Calculations on Sc4GeSe3 (space group P2/c) (-3% equibiaxial strain in (001)) with r2SCAN yield a first-shell Sc bond distance (max.) of 2.790 angstrom and an out-of-plane strain normal to (001) of 2.609 %. With PBEsol, we obtain for CsKMgPb (space group Ama2) an electronic DOS in a window of about ±0.2 eV centered on the Fermi energy of 0.433 states/eV per atom. Calculations on Au2ZnSiSe4 (space group Pmn21) with r2SCAN yield a V/N of 24.4 Å^3/atom. Calculations on Ag2ZnSiSSe3 (space group Cm) with GAM yield a θD from the mean sound velocity of 215.1 K. Calculations on Cu2As2O2SSe (space group P4mm) with LDA yield a V/N of 13.7 Å^3/atom. With HISS, we obtain for Fe13Ge3 (space group Pm-3m) an electronic DOS in a window of about ±0.4 eV centered on the Fermi energy of 0.232 states/eV per atom, a spin polarization P close to the Fermi level of -7.17 % and a highest spin moment of any atom of 3.192 Bohr magnetons. Calculations on decane (C10H22) (space group P-1) (under 2 GPa pressure) with rVV10 (remark: doubtful) yield a direction-averaged hole mass mh (harmonic mean) of 1.945 m0. With HSE06, we obtain for Gd6CoTe2 (space group P-62m) (ε = -3% along [0001], all other strain components zero) (remark: doubtful) a highest spin moment of any atom of 7.204 Bohr magnetons.